DFT results

Task: estimate the r2SCAN result for N at an interstitial site (N_i) in alpha-quartz silicon dioxide [#154] (defect charge of +1) (remark: such values missed their lab check).
Answer: O 1s EB(defective) − EB(pristine), initial state only, single atom, 3rd highest value of 4 kinds of site at 3.1 Å from the defect centre 0.78 eV, initial-state O 1s core-level binding energy shift relative to the pristine crystal for an atom 3.1 Å from the defect center (2nd highest value among 4 inequivalent site types at that distance) 0.84 eV, initial-state ΔEB(O 1s) w.r.t. perfect crystal (mean of 2 atoms at r = 3.1 Å from defect center, highest-valued of 4 site types at this r) 1.44 eV and defect-induced change in the 1s binding energy of one oxygen atom 3.3 Å from the center of the defect (initial-state model, relative to the perfect crystal) 1.37 eV

Task: estimate the r2SCAN result for N on O's site in α-Al2O3 [R-3c] (charge +3) (remark: such values missed their lab check).
Answer: defect-induced change in the 1s binding energy of one oxygen atom 2.8 Å from the center of the defect (initial-state model, relative to the perfect crystal) 1.59 eV, oxygen 1s initial-state core-level shift (CLS) in binding energy with respect to the pristine crystal, for the one atom with the lower value among 2 inequivalent types 2.9 Å from the center of the defect 1.18 eV, initial-state O 1s core-level binding energy shift relative to the pristine crystal for an atom 2.9 Å from the defect center (higher value of 2 inequivalent site types at that distance) 1.27 eV and defect-induced change in the 1s binding energy of one oxygen atom 3.2 Å from the center of the defect (initial-state model, relative to the perfect crystal) 1.16 eV